With PBE0, we obtain for Mg₂Pb₂Se₃Te (space group P3m1, trigonal) a calculated direct gap Eg,dir of 3.014 eV.
With DFT (r2SCAN), we obtain for InBN₂ (space group C2/m, monoclinic) (remark: doubtful: the gap is so narrow that the bands may be inverted) a directionally averaged hole effective mass (harmonic mean) of 1.224 m_0.
With PET-OMat-S (machine-learned potential), we obtain for Cd8STe7 (space group Pmmm) a volume per atom of 27.9 Å³ per atom.
With PBE+D3(BJ), we obtain for BiVS4 (space group P2/m) (+1% biaxial strain in the (100) plane) a volume per atom of 20.4 Å³ per atom.
With DFT (PBE), we obtain for Be₅Sc (space group P6/mmm, hexagonal) a near-Fermi-level density of states (DOS, window half-width ≈ 0.2 eV) of 0.258 states/eV per atom.
With DFT (r2SCAN), we obtain for Ruddlesden-Popper Sr₂ZrO₄ ((001) biaxial strain, ε = -4.5%) (remark: doubtful) a me* of 0.50 m_0.
With SevenNet-l3i5 (machine-learned potential), we obtain for InGa2AlO6 (space group Cm) (+3% uniaxial strain along [010]) a strain energy per atom of 7.092 meV atom⁻¹ and a σ_uniaxial (tensile > 0) of 6.498 GPa.
Calculations on L12 Ni₃Pd (space group Pm3̄m, cubic) with DFT (PBEsol) yield a stiffness matrix element C44 of 126.1 GPa, a largest on-site spin moment of 0.704 μ_B, a polycrystalline Poisson's ratio ν (Hill average) of 0.312, a longitudinal wave speed cL in a polycrystal of 5.768 km/s, a transverse wave speed cT in a polycrystalline solid of 3.018 km/s and a θD^el of 444.9 K.
Calculations on TaNb₂W₃C₅ (space group Cm, monoclinic) ((010) biaxial strain, ε = -1%) with MACE-MPA-0 (machine-learned potential) yield a volume per atom of 11.7 Å³ per atom.
Calculations on B1 yttrium monoselenide with DFT (PBEsol) yield a near-Fermi-level density of states (DOS, window half-width ≈ 0.2 eV) of 0.490 states/eV per atom, a mean Fermi speed of 8.541 10⁵ m/s, a direction-averaged ωp of 6.536 eV and a bulk resistivity × MFP, directional mean of 10.39 10⁻¹⁶ Ω m².
Calculations on WSiC₂ (space group Pm, monoclinic) (uniaxial strain ∥ [010]: +1.5%) with DFT (r2SCAN) yield a near-Fermi-level density of states (DOS, window half-width ≈ 0.4 eV) of 0.315 states/eV per atom, a strain energy per atom of 2.557 meV atom⁻¹ and a σ_uniaxial (tensile > 0) of 4.859 GPa.
With DFT (PBEsol), we obtain for HfZrSiGe (space group Pm, monoclinic) ((001) biaxial strain, ε = -2%) a volume per atom of 17.1 Å³ per atom.